Calculated properties

| Compound | Space group | Functional | Remark | Formation energy referenced to the I4/m phases of Sr₄CaO₅ and Ba₄CaO₅ [meV per atom] |
|---|---|---|---|---|
| monoclinic Ba₂Sr₂CaO₅ | Cm, #8 | r²SCAN | doubtful: the cell and its end members may not have kept one structure | 23.58 |
| monoclinic BaSr₃CaO₅ | Cm, #8 | HSEsol+SOC | doubtful: the cell and its end members may not have kept one structure | 18.78 |